Calculated properties

amorphous ternary oxide containing indium and gallium in a mole ratio of 3 to 1, O atom (neighbours Ga at 1.89 Å (which has 4 O), Ga at 1.99 Å (5 O), In at 2.20 Å (6 O), In at 2.31 Å (7 O); 2.47 Å from the defect) at interstitial H (charge -1; as H on metal; nearest metals Ga at 1.7 Å, In at 2.0 Å, Ga at 2.6 Å, In at 3.6 Å and Ga at 3.7 Å) by r2SCAN (remark: not checked against measurements; a learned potential made the glass; usually not the lowest form at this charge; without the cell's charged background, about 0.2 eV higher per unit of positive charge; with the core hole its sign may differ) -> ΔEB(O 1s, initial state) with respect to the pristine-film O average -0.18 eV, initial-state chemical shift of the O 1s XPS binding energy from the same atom's defect-free value -0.28 eV
amorphous ternary oxide containing indium and gallium in a mole ratio of 1 to 1, O atom (neighbours Ga at 1.87 Å (which has 4 O), In at 2.00 Å (4 O), In at 2.25 Å (5 O); 2.16 Å from the defect) at an O vacancy (charge +2; the missing O was bonded to 3 In and 1 Ga; nearest metals In at 2.3 Å, Ga at 2.4 Å, In at 2.6 Å, In at 2.8 Å and In at 3.8 Å) by r2SCAN (remark: not checked against measurements; a learned potential made the glass; without the cell's charged background, about 0.2 eV higher per unit of positive charge; with the core hole its sign may differ) -> ΔEB(O 1s, initial state) with respect to the pristine-film O average 0.70 eV, initial-state chemical shift of the O 1s XPS binding energy from the same atom's defect-free value 0.83 eV
amorphous Ga2O3, O atom (bonded to 3 Ga; 2.60 Å from the defect) at interstitial H (charge -1; as H on metal; nearest metals Ga at 1.6 Å, Ga at 2.8 Å, Ga at 2.9 Å, Ga at 3.0 Å and Ga at 3.2 Å) by r2SCAN (remark: not checked against measurements; a learned potential made the glass; usually not the lowest form at this charge; without the cell's charged background, about 0.2 eV higher per unit of positive charge; with the core hole its sign may differ) -> ΔEB(O 1s, initial state) with respect to the pristine-film O average -0.02 eV, initial-state chemical shift of the O 1s XPS binding energy from the same atom's defect-free value -0.56 eV
amorphous ternary oxide containing indium and zinc in a mole ratio of 2 to 1, O atom (bonded to 4 In; 2.70 Å from the defect) at an O vacancy holding one H (charge +1; as H on metal; the missing O was bonded to 3 In; nearest metals In at 2.0 Å, In at 2.3 Å, In at 3.4 Å, In at 3.6 Å and In at 3.8 Å) by r2SCAN (remark: not checked against measurements; a learned potential made the glass; without the cell's charged background, about 0.2 eV higher per unit of positive charge; with the core hole its sign may differ) -> ΔEB(O 1s, initial state) with respect to the pristine-film O average 0.27 eV, initial-state chemical shift of the O 1s XPS binding energy from the same atom's defect-free value 0.11 eV